Relaxed structures from a DFT study of Pb on Zn's site in ZnS (F-43m)

They can include metastable forms and reference structures, such as a clean host or a free molecule. Learned potentials proposed many of the starting structures, and made any amorphous part.

A periodic cell (PbS128Zn127, charge +2), relaxed in r2SCAN:
256
Lattice="-10.7804 10.7804 10.7804 10.7804 -10.7804 10.7804 10.7804 10.7804 -10.7804" pbc="T T T"
S 9.324 9.325 -9.325
Zn 10.842 7.992 -7.992
Zn 7.991 10.843 -7.992
S 9.415 6.718 -6.718
S 6.718 9.416 -6.718
Zn 5.39 5.391 -5.391
Zn 10.784 5.37 -5.37
Zn 8.079 8.08 -5.362
Zn 5.369 10.785 -5.37
S 4.04 4.041 -4.041
S 9.427 4.036 -4.036
S 14.815 4.048 -4.049
S 6.732 6.732 -4.035
S 12.122 6.737 -4.04
S 4.036 9.428 -4.036
S 9.43 9.431 -4.036
S 6.736 12.123 -4.04
S 4.048 14.816 -4.049
Zn 5.417 2.711 -2.711
Zn 10.781 2.692 -2.692
Zn 16.142 2.7 -2.701
Zn 2.711 5.417 -2.711
Zn 8.089 5.391 -2.691
Zn 13.47 5.39 -2.691
Zn 5.39 8.09 -2.691
Zn 10.781 8.083 -2.684
Zn 2.691 10.781 -2.692
Zn 8.082 10.782 -2.684
Zn 5.389 13.471 -2.691
Zn 2.7 16.142 -2.701
S 4.058 1.348 -1.348
S 9.433 1.346 -1.346
S 14.816 1.35 -1.35
S 6.74 4.044 -1.343
S 12.125 4.043 -1.348
S 1.347 4.058 -1.348
S 4.043 6.74 -1.343
S 9.432 6.738 -1.345
S 1.346 9.433 -1.346
S 6.737 9.432 -1.345
S 4.043 12.126 -1.348
S 1.349 14.817 -1.35
Zn 2.788 2.789 -0.063
Pb 0 0 0
Zn 5.426 0 0
Zn 10.78 0 0
Zn 16.134 0 0
Zn 8.096 2.698 -0.001
Zn 13.464 2.698 0.001
Zn -0.001 5.427 0
Zn 5.41 5.411 -0.004
Zn 10.78 5.39 0
Zn 2.697 8.096 -0.001
Zn 8.088 8.089 -0.001
Zn 0 10.781 0
Zn 5.39 10.781 0
Zn 2.697 13.465 0.001
Zn 0 16.134 0
S 4.058 -1.348 1.348
S 9.433 -1.346 1.346
S 14.816 -1.35 1.349
S 6.744 1.35 1.35
S 12.127 1.346 1.346
S 17.502 1.348 1.347
S 9.435 4.043 1.348
S 14.82 4.044 1.342
S -1.348 4.058 1.347
S 1.349 6.744 1.35
S 12.128 6.738 1.345
S -1.347 9.433 1.346
S 4.042 9.435 1.348
S 9.434 9.434 1.347
S 1.346 12.128 1.346
S 6.737 12.129 1.345
S -1.35 14.817 1.35
S 4.043 14.821 1.342
S 1.347 17.503 1.348
S 4.062 4.062 1.365
S 6.744 6.744 1.353
S 1.455 1.456 1.456
Zn 5.417 -2.711 2.711
Zn 10.781 -2.691 2.691
Zn 16.142 -2.7 2.7
Zn 8.096 -0.001 2.697
Zn 13.464 0.001 2.697
Zn 5.418 2.701 2.7
Zn 10.779 2.692 2.691
Zn 16.143 2.711 2.711
Zn -2.712 5.417 2.711
Zn 2.7 5.419 2.7
Zn 8.09 5.39 2.69
Zn 13.471 5.391 2.69
Zn -0.001 8.096 2.697
Zn 5.389 8.09 2.691
Zn 10.779 8.083 2.684
Zn -2.692 10.782 2.691
Zn 2.691 10.78 2.691
Zn 8.083 10.78 2.684
Zn 0.001 13.465 2.697
Zn 5.391 13.471 2.69
Zn -2.701 16.142 2.7
Zn 2.711 16.144 2.711
Zn 2.788 -0.062 2.788
Zn -0.063 2.789 2.788
S 4.04 -4.041 4.041
S 9.427 -4.036 4.036
S 14.815 -4.048 4.048
S 6.74 -1.342 4.043
S 12.125 -1.348 4.043
S 9.435 1.348 4.043
S 14.82 1.343 4.043
S -4.041 4.041 4.041
S 6.745 4.049 4.048
S 12.133 4.036 4.036
S -1.343 6.74 4.043
S 4.048 6.746 4.048
S 9.438 6.737 4.04
S -4.037 9.428 4.036
S 1.348 9.435 4.043
S 6.736 9.438 4.04
S -1.349 12.126 4.043
S 4.036 12.133 4.036
S -4.049 14.816 4.048
S 1.342 14.821 4.043
S 1.347 -1.348 4.058
S -1.348 1.348 4.058
S 4.062 1.365 4.062
S 1.364 4.062 4.062
Zn 5.39 -5.391 5.391
Zn 10.784 -5.369 5.369
Zn 2.711 -2.711 5.417
Zn 8.089 -2.69 5.391
Zn 13.47 -2.691 5.389
Zn -0.001 0 5.427
Zn 5.41 -0.004 5.411
Zn 10.78 0 5.39
Zn -2.712 2.711 5.417
Zn 2.7 2.701 5.418
Zn 8.09 2.691 5.389
Zn 13.471 2.69 5.391
Zn -5.391 5.391 5.391
Zn -0.005 5.411 5.411
Zn 5.389 5.39 5.389
Zn 10.776 5.37 5.369
Zn -2.691 8.09 5.391
Zn 2.69 8.09 5.389
Zn 8.069 8.069 5.363
Zn -5.37 10.785 5.369
Zn 0 10.781 5.39
Zn 5.369 10.776 5.369
Zn -2.691 13.471 5.389
Zn 2.69 13.471 5.391
S 9.415 -6.718 6.718
S 6.732 -4.035 6.732
S 12.122 -4.04 6.737
S 4.043 -1.342 6.74
S 9.432 -1.345 6.737
S 1.349 1.35 6.744
S 12.128 1.345 6.737
S 6.744 1.353 6.744
S -1.343 4.044 6.74
S 4.048 4.049 6.745
S 9.438 4.04 6.737
S -4.035 6.732 6.732
S 1.352 6.744 6.744
S 6.739 6.74 6.739
S 12.145 6.718 6.718
S -6.719 9.416 6.718
S -1.346 9.432 6.737
S 4.04 9.438 6.737
S 9.432 9.433 6.722
S -4.041 12.123 6.737
S 1.345 12.129 6.737
S 6.718 12.145 6.718
Zn 10.842 -7.992 7.992
Zn 10.718 7.992 7.992
Zn 7.991 10.718 7.992
Zn -7.992 10.843 7.992
Zn 8.079 -5.362 8.08
Zn 5.39 -2.69 8.09
Zn 10.781 -2.684 8.083
Zn 2.697 -0.001 8.096
Zn 8.088 -0.001 8.089
Zn -0.001 2.698 8.096
Zn 5.389 2.691 8.09
Zn 10.779 2.684 8.083
Zn -2.691 5.391 8.09
Zn 2.69 5.39 8.09
Zn 8.069 5.363 8.069
Zn -5.362 8.08 8.08
Zn -0.001 8.089 8.089
Zn 5.363 8.069 8.069
Zn -2.685 10.782 8.083
Zn 2.684 10.78 8.083
S 9.324 -9.325 9.325
S -9.325 9.325 9.325
S 6.718 -6.718 9.415
S 4.036 -4.036 9.428
S 9.43 -4.036 9.431
S 1.346 -1.346 9.433
S 6.737 -1.345 9.432
S -1.347 1.346 9.433
S 4.043 1.348 9.435
S 9.434 1.347 9.434
S -4.037 4.036 9.428
S 1.348 4.043 9.435
S 6.736 4.04 9.438
S -6.719 6.718 9.416
S -1.346 6.738 9.432
S 4.04 6.737 9.438
S 9.432 6.722 9.433
S -4.037 9.431 9.431
S 1.347 9.434 9.434
S 6.722 9.433 9.433
Zn 7.992 7.992 10.718
Zn 7.991 -7.992 10.843
Zn 5.369 -5.369 10.785
Zn 2.691 -2.691 10.781
Zn 8.082 -2.684 10.781
Zn 0 0 10.78
Zn 5.39 0 10.78
Zn -2.692 2.692 10.781
Zn 2.691 2.692 10.779
Zn 8.082 2.684 10.779
Zn -5.37 5.369 10.785
Zn 0 5.39 10.78
Zn 5.369 5.37 10.776
Zn -7.992 7.992 10.843
Zn -2.685 8.083 10.781
Zn 2.684 8.083 10.779
S 6.736 -4.04 12.123
S 4.043 -1.348 12.126
S 1.346 1.346 12.127
S 6.737 1.345 12.128
S -1.349 4.043 12.126
S 4.036 4.036 12.133
S -4.041 6.737 12.123
S 1.345 6.738 12.128
S 6.718 6.718 12.145
Zn 5.389 -2.691 13.471
Zn 2.697 0.001 13.464
Zn 0.001 2.698 13.464
Zn 5.39 2.69 13.471
Zn -2.691 5.39 13.471
Zn 2.69 5.391 13.471
S 4.048 -4.048 14.815
S 1.349 -1.35 14.816
S -1.35 1.35 14.817
S 4.043 1.343 14.821
S -4.049 4.048 14.815
S 1.342 4.044 14.821
Zn 2.7 -2.7 16.142
Zn 0 0 16.134
Zn -2.701 2.7 16.142
Zn 2.711 2.711 16.144
S 1.347 1.348 17.503

A periodic cell (PbS128Zn127, charge +1, net moment 1 μB), relaxed in r2SCAN:
256
Lattice="-10.7804 10.7804 10.7804 10.7804 -10.7804 10.7804 10.7804 10.7804 -10.7804" pbc="T T T"
S 9.431 9.434 -9.433
Zn 10.781 8.089 -8.089
S 6.738 9.431 -6.738
S 9.432 12.125 -6.739
Zn 8.093 8.077 -5.411
S 6.753 6.698 -4.083
S 12.138 6.73 -4.05
S 9.472 9.416 -4.083
S 4.044 4.041 -4.043
S 14.825 4.043 -4.04
S 6.738 12.129 -4.048
Zn 5.362 8.001 -2.779
Zn 8.168 10.807 -2.779
Zn 5.416 13.56 -2.779
Zn 10.781 2.691 -2.691
Zn 16.17 2.696 -2.691
Zn 8.093 5.369 -2.703
Zn 13.479 5.389 -2.691
Zn 10.801 8.077 -2.703
S 6.914 9.255 -1.525
S 3.865 12.305 -1.524
S 12.141 4.029 -1.35
S 9.472 6.697 -1.364
S 4.045 1.35 -1.344
S 9.431 1.347 -1.346
S 20.212 1.346 -1.347
S 1.346 4.041 -1.344
S 6.738 4.043 -1.349
S 17.516 4.042 -1.347
S 4.04 6.732 -1.348
S 12.127 9.431 -1.349
S 4.04 17.518 -1.349
Zn -0.001 0 0
Zn 5.389 0 0
Zn 10.779 0 0
Zn 16.17 0 0
Zn 2.694 2.692 0
Zn 8.085 2.692 0
Zn 13.483 2.686 0.003
Zn 18.856 2.686 -0.002
Zn 5.389 5.374 0
Zn 10.807 5.362 0.005
Zn 2.61 8.001 -0.026
Zn 8.168 8.002 0.027
Pb 5.389 10.78 0.001
Zn 2.61 13.56 0.027
S 9.431 -1.347 1.347
S 14.826 -1.344 1.35
S 1.347 1.347 1.347
S 6.733 1.35 1.344
S 12.128 1.346 1.348
S 17.514 1.344 1.35
S 4.04 4.043 1.349
S 9.432 4.041 1.345
S 14.823 4.042 1.348
S 6.738 6.732 1.349
S 12.129 6.738 1.345
S -1.349 9.431 1.349
S 9.437 9.432 1.349
S 1.341 12.129 1.349
S 4.04 14.829 1.349
S 1.346 17.52 1.345
S 1.306 6.697 1.365
S 3.864 9.255 1.525
S 6.914 12.306 1.526
Zn 5.389 -2.691 2.696
Zn 10.781 -2.691 2.692
Zn 2.703 0.003 2.687
Zn 8.075 -0.002 2.687
Zn 13.474 0 2.692
Zn 18.865 0 2.692
Zn -0.003 2.691 2.692
Zn 5.389 2.692 2.696
Zn 10.778 2.692 2.691
Zn 16.169 2.696 2.692
Zn 2.686 5.369 2.704
Zn 8.092 5.376 2.704
Zn 13.478 5.392 2.691
Zn -0.023 8.077 2.704
Zn 10.794 8.077 2.704
Zn -0.016 13.484 2.704
Zn 2.686 16.185 2.704
Zn 5.416 8.001 2.78
Zn 2.61 10.808 2.78
Zn 8.168 10.754 2.779
Zn 5.362 13.56 2.78
S 4.044 -4.041 4.043
S 14.825 -4.043 4.041
S 1.361 -1.351 4.029
S 6.735 -1.347 4.042
S 12.127 -1.345 4.041
S 4.043 1.347 4.042
S 14.82 1.349 4.043
S 9.418 1.351 4.029
S 6.734 4.041 4.043
S 17.514 4.043 4.041
S 12.119 4.05 4.032
S 9.429 6.741 4.04
S -4.044 9.434 4.042
S 6.738 9.432 4.049
S -1.351 12.125 4.043
S 4.04 12.129 4.049
S 1.349 14.82 4.04
S -1.341 17.511 4.032
S 9.44 -4.032 4.051
S 1.339 4.032 4.051
S -1.36 6.73 4.051
S 4.025 6.697 4.084
S 1.306 9.416 4.084
Zn 5.384 -5.362 5.419
Zn 10.781 -5.388 5.393
Zn 2.699 -2.691 5.389
Zn 8.081 -2.691 5.392
Zn 13.466 -2.703 5.376
Zn 0.027 0.005 5.363
Zn 5.389 0 5.391
Zn 10.752 -0.005 5.363
Zn 16.17 0 5.375
Zn -2.688 2.703 5.376
Zn 2.698 2.691 5.392
Zn 8.08 2.692 5.389
Zn 13.466 2.704 5.369
Zn -0.003 5.388 5.393
Zn 5.394 5.362 5.419
Zn 10.777 5.393 5.388
Zn -2.701 8.089 5.392
Zn 2.686 8.077 5.412
Zn 8.092 8.077 5.405
Zn -5.391 10.781 5.391
Zn -0.029 10.786 5.419
Zn 5.389 10.781 5.407
Zn -2.7 13.471 5.389
Zn 2.686 13.484 5.405
Zn 0.001 16.169 5.388
S 9.44 -6.73 6.749
S 12.13 -4.04 6.741
S 4.042 -1.346 6.739
S 9.43 -1.345 6.738
S 14.821 -1.349 6.732
S 1.349 1.345 6.738
S 6.736 1.346 6.739
S 12.086 1.364 6.698
S -1.352 4.04 6.741
S 9.421 4.051 6.73
S 14.805 4.083 6.698
S -4.047 6.74 6.738
S 1.339 6.73 6.749
S 6.734 6.738 6.74
S 12.119 6.749 6.73
S -6.738 9.433 6.739
S 4.04 9.431 6.738
S 9.432 9.436 6.74
S -4.045 12.128 6.739
S 1.346 12.125 6.74
S 6.738 12.13 6.738
S -1.341 14.812 6.73
S 6.74 -4.028 6.752
S 4.038 4.029 6.752
S -1.363 9.43 6.752
Zn 13.391 -0.027 8.002
Zn 10.781 -8.089 8.09
Zn 8.081 -5.389 8.09
Zn 13.466 -5.405 8.077
Zn 5.387 -2.686 8.094
Zn 10.765 -2.703 8.077
Zn 2.698 0 8.085
Zn 8.081 0 8.085
Zn 0.013 2.703 8.078
Zn 5.392 2.686 8.095
Zn 10.758 2.704 8.077
Zn -2.688 5.405 8.078
Zn 2.698 5.389 8.09
Zn 8.08 5.392 8.089
Zn 13.466 5.412 8.077
Zn -5.391 8.089 8.085
Zn -0.003 8.089 8.09
Zn 5.389 8.085 8.089
Zn 10.778 8.09 8.089
Zn -8.078 10.778 8.094
Zn -2.705 10.783 8.095
Zn 2.694 10.78 8.089
Zn 8.085 10.781 8.089
Zn -5.391 13.472 8.085
S 4.042 -4.042 9.434
S 9.43 -4.043 9.436
S 6.739 -1.344 9.437
S 12.121 -1.349 9.432
S -1.343 1.349 9.432
S 4.04 1.344 9.437
S 9.432 1.349 9.432
S -4.042 4.048 9.432
S 1.349 4.043 9.436
S 6.736 4.042 9.434
S 12.087 4.083 9.417
S -1.348 6.74 9.436
S 4.043 6.739 9.434
S 9.418 6.752 9.43
S -9.433 9.433 9.434
S -4.047 9.431 9.437
S 1.347 9.434 9.434
S 6.733 9.437 9.431
S 4.045 12.125 9.431
Zn 5.389 -5.39 10.781
Zn 10.751 -5.418 10.776
Zn 2.698 -2.695 10.781
Zn 8.081 -2.695 10.781
Zn 0.015 0 10.781
Zn 5.389 0 10.781
Zn 10.763 0 10.781
Zn 2.698 2.696 10.781
Zn 8.08 2.696 10.781
Zn -2.612 2.779 10.754
Zn -5.391 5.406 10.781
Zn 0.027 5.418 10.776
Zn 5.389 5.39 10.781
Zn 10.751 5.418 10.786
Zn -8.087 8.089 10.781
Zn -2.696 8.089 10.781
Zn 2.703 8.094 10.778
Zn 8.076 8.094 10.783
S 9.417 -6.752 12.131
S 6.736 -4.042 12.127
S 4.04 -1.344 12.125
S 1.347 1.349 12.13
S 6.739 1.344 12.125
S 4.042 4.042 12.127
S 9.43 4.043 12.126
S -1.308 4.083 12.145
S -4.042 6.738 12.13
S 6.736 6.739 12.128
S 1.361 6.752 12.132
S -6.735 9.431 12.125
Zn 8.08 -5.392 13.472
Zn 5.392 -2.686 13.467
Zn 2.698 0 13.476
Zn 8.081 0 13.476
Zn 0.02 2.703 13.484
Zn 5.387 2.686 13.467
Zn -2.688 5.412 13.484
Zn 2.699 5.392 13.472
Zn 8.081 5.389 13.472
Zn 5.389 8.085 13.472
S 4.038 -4.028 14.809
S 1.348 -1.345 14.824
S 4.042 1.346 14.823
S 6.74 4.028 14.809
S 1.357 4.05 14.831
S -1.308 1.364 14.864
S -4.027 4.083 14.864
Zn 5.394 -5.362 16.143
Zn 5.384 5.362 16.143
Zn 2.698 -2.691 16.17
Zn 0.027 -0.005 16.199
Zn -2.688 2.703 16.193
Zn 2.698 2.692 16.173
S 1.361 1.351 17.533

A periodic cell (PbS128Zn127), relaxed in r2SCAN:
256
Lattice="-10.7804 10.7804 10.7804 10.7804 -10.7804 10.7804 10.7804 10.7804 -10.7804" pbc="T T T"
S 9.195 9.196 -9.195
Zn 10.778 8.007 -8.007
Zn 8.006 10.778 -8.007
S 9.417 6.676 -6.676
S 6.676 9.418 -6.676
Zn 5.386 5.386 -5.386
Zn 10.786 5.354 -5.354
Zn 8.074 8.075 -5.377
Zn 5.353 10.787 -5.354
S 14.809 4.052 -4.051
S 4.051 14.81 -4.051
S 4.039 4.039 -4.039
S 9.431 4.02 -4.02
S 6.728 6.729 -4.029
S 12.127 6.737 -4.04
S 4.02 9.432 -4.02
S 9.431 9.432 -4.048
S 6.737 12.128 -4.04
Zn 5.395 2.697 -2.697
Zn 10.784 2.681 -2.68
Zn 16.157 2.706 -2.705
Zn 2.696 5.395 -2.697
Zn 8.088 5.387 -2.691
Zn 13.471 5.393 -2.692
Zn 5.387 8.088 -2.691
Zn 10.779 8.087 -2.698
Zn 2.68 10.785 -2.68
Zn 8.086 10.779 -2.698
Zn 5.393 13.472 -2.692
Zn 2.705 16.158 -2.705
S 4.041 1.351 -1.35
S 1.35 4.042 -1.35
S 9.428 1.341 -1.341
S 14.828 1.349 -1.348
S 6.74 4.043 -1.347
S 12.129 4.041 -1.344
S 4.043 6.74 -1.347
S 9.435 6.74 -1.349
S 1.341 9.428 -1.341
S 6.739 9.436 -1.349
S 4.04 12.129 -1.344
S 1.348 14.829 -1.348
Pb -0.002 0 0
Zn 5.387 0 0
Zn 10.78 0 0
Zn 16.173 0 0
Zn 8.081 2.694 0.001
Zn 13.479 2.694 -0.001
Zn 2.773 2.773 0.002
Zn -0.001 5.387 0
Zn 5.426 5.426 -0.006
Zn 10.78 5.39 0
Zn 2.693 8.082 0.001
Zn 8.099 8.1 -0.004
Zn -0.001 10.78 0
Zn 5.39 10.78 0
Zn 2.693 13.479 -0.001
Zn -0.001 16.174 0
S 9.428 -1.342 1.342
S 14.828 -1.349 1.349
S 6.732 1.349 1.349
S 12.132 1.341 1.342
S 9.431 4.041 1.345
S 14.82 4.043 1.348
S 1.348 6.732 1.349
S 12.124 6.74 1.349
S 6.76 6.76 1.349
S -1.342 9.428 1.342
S 4.04 9.431 1.345
S 1.341 12.132 1.342
S 6.739 12.125 1.349
S -1.349 14.829 1.349
S 4.043 14.82 1.348
S 4.041 -1.351 1.351
S 17.519 1.351 1.351
S -1.351 4.042 1.351
S 4.103 4.104 1.363
S 9.438 9.439 1.352
S 1.35 17.519 1.351
S 1.583 1.584 1.584
Zn 5.395 -2.697 2.697
Zn 10.784 -2.681 2.681
Zn 16.157 -2.706 2.706
Zn 8.081 0.001 2.694
Zn 13.479 -0.001 2.694
Zn 5.402 2.706 2.706
Zn 10.776 2.681 2.681
Zn 16.165 2.697 2.697
Zn -2.698 5.395 2.697
Zn 2.705 5.403 2.706
Zn 8.088 5.393 2.692
Zn 13.472 5.387 2.692
Zn 0.001 8.082 2.694
Zn 5.393 8.089 2.692
Zn 10.781 8.087 2.699
Zn -2.681 10.785 2.681
Zn 2.68 10.776 2.681
Zn 8.086 10.782 2.699
Zn -0.002 13.479 2.694
Zn 5.387 13.472 2.692
Zn -2.706 16.158 2.706
Zn 2.696 16.166 2.697
Zn 2.773 0.002 2.773
Zn 0.002 2.773 2.773
S 4.039 -4.04 4.04
S 9.431 -4.02 4.02
S 1.35 -1.351 4.042
S 6.74 -1.347 4.044
S 12.129 -1.344 4.041
S 9.431 1.344 4.041
S 14.82 1.347 4.044
S -1.351 1.351 4.042
S -4.04 4.04 4.04
S 12.129 4.02 4.021
S -1.348 6.74 4.044
S 9.433 6.737 4.04
S -4.021 9.432 4.021
S 1.344 9.431 4.041
S 6.737 9.433 4.04
S -1.345 12.129 4.041
S 4.02 12.129 4.02
S 1.347 14.82 4.044
S 14.809 -4.052 4.052
S 4.103 1.362 4.104
S 1.362 4.104 4.104
S 6.75 4.051 4.052
S 4.051 6.751 4.052
S -4.052 14.81 4.052
Zn 5.386 -5.386 5.387
Zn 10.786 -5.354 5.354
Zn 2.696 -2.697 5.395
Zn 8.088 -2.692 5.388
Zn 13.471 -2.692 5.393
Zn -0.001 0 5.388
Zn 5.426 -0.006 5.427
Zn 10.78 0 5.391
Zn -2.697 2.697 5.395
Zn 2.705 2.706 5.403
Zn 8.088 2.692 5.393
Zn 13.472 2.692 5.388
Zn -5.387 5.386 5.387
Zn -0.007 5.426 5.427
Zn 5.394 5.394 5.395
Zn 10.773 5.354 5.354
Zn -2.692 8.088 5.388
Zn 2.691 8.089 5.393
Zn 8.083 8.083 5.386
Zn -5.355 10.787 5.354
Zn -0.001 10.78 5.391
Zn 5.353 10.774 5.354
Zn -2.693 13.472 5.393
Zn 2.691 13.472 5.388
S 9.417 -6.676 6.677
S 6.728 -4.03 6.729
S 12.127 -4.04 6.738
S 4.043 -1.347 6.741
S 9.435 -1.349 6.74
S 1.348 1.349 6.732
S 12.124 1.349 6.74
S -1.348 4.043 6.741
S 9.433 4.04 6.738
S -4.03 6.729 6.729
S 6.74 6.741 6.741
S 12.142 6.676 6.677
S -6.677 9.418 6.677
S -1.35 9.436 6.74
S 4.039 9.433 6.738
S 9.429 9.43 6.739
S -4.041 12.128 6.738
S 1.348 12.125 6.74
S 6.676 12.143 6.677
S 6.76 1.349 6.761
S 4.051 4.051 6.751
S 1.348 6.76 6.761
Zn 10.778 -8.007 8.007
Zn 10.782 8.007 8.008
Zn -8.008 10.778 8.008
Zn 8.006 10.783 8.007
Zn 8.074 -5.378 8.075
Zn 5.387 -2.692 8.089
Zn 10.779 -2.699 8.087
Zn 2.693 0.001 8.082
Zn 8.099 -0.004 8.1
Zn 0.001 2.694 8.082
Zn 5.392 2.692 8.089
Zn 10.781 2.699 8.087
Zn -2.692 5.387 8.089
Zn 2.691 5.393 8.089
Zn 8.083 5.385 8.084
Zn -5.378 8.075 8.075
Zn -0.005 8.1 8.1
Zn 5.385 8.084 8.084
Zn -2.699 10.779 8.087
Zn 2.698 10.782 8.087
S 9.195 -9.196 9.196
S -9.197 9.196 9.197
S 6.676 -6.676 9.418
S 4.019 -4.02 9.432
S 9.431 -4.048 9.432
S 1.341 -1.341 9.429
S 6.739 -1.349 9.436
S -1.342 1.342 9.429
S 4.04 1.344 9.432
S 9.438 1.352 9.439
S -4.021 4.02 9.432
S 1.344 4.041 9.432
S 6.737 4.04 9.434
S -6.677 6.676 9.418
S -1.35 6.74 9.436
S 4.039 6.737 9.434
S 9.429 6.739 9.43
S -4.049 9.432 9.432
S 1.351 9.439 9.439
S 6.738 9.43 9.43
Zn 8.006 -8.007 10.779
Zn 5.353 -5.354 10.787
Zn 2.68 -2.681 10.785
Zn 8.086 -2.699 10.78
Zn -0.001 0 10.781
Zn 5.39 0 10.781
Zn -2.681 2.681 10.785
Zn 2.68 2.681 10.777
Zn 8.086 2.699 10.782
Zn -5.355 5.354 10.787
Zn -0.001 5.39 10.781
Zn 5.353 5.354 10.774
Zn -8.008 8.007 10.779
Zn 8.006 8.007 10.783
Zn -2.699 8.087 10.78
Zn 2.698 8.087 10.782
S 6.737 -4.04 12.128
S 4.04 -1.344 12.13
S 1.341 1.341 12.133
S 6.739 1.349 12.125
S -1.345 4.041 12.13
S 4.02 4.02 12.13
S -4.041 6.737 12.128
S 1.348 6.74 12.125
S 6.676 6.676 12.143
Zn 5.392 -2.692 13.472
Zn 2.693 -0.001 13.48
Zn -0.002 2.694 13.48
Zn 5.387 2.691 13.473
Zn -2.693 5.393 13.472
Zn 2.691 5.387 13.473
S 4.051 -4.052 14.81
S 1.348 -1.349 14.829
S -1.349 1.349 14.829
S 4.043 1.347 14.821
S 1.347 4.043 14.821
S -4.052 4.052 14.81
Zn 2.705 -2.706 16.159
Zn -0.001 0 16.174
Zn -2.706 2.706 16.158
Zn 2.696 2.697 16.166
S 1.35 1.351 17.52
